crystal; symmetry; system; theory; PBEsol phonon thermal conductivity in the c direction at 600 K from the Boltzmann transport equation [W/m-K]
YVO4; I41/amd; temperature: 600; PBEsol; 5.27